1. a free-standing (100) film of 5 cation layers cut from rutile (P42/mnm) GeO2, bare: r2SCAN+rVV10 (remark: not checked against measurements) diagonal component of the surface stress tensor along the 2.88 Å cell edge (tension positive) 6.10 N/m, surface stress f⊥ (perpendicular to the 2.88 Å cell edge, positive for tension) -0.75 N/m, shear surface stress along the 2.88 Å cell edge (absolute value) 0.00 N/m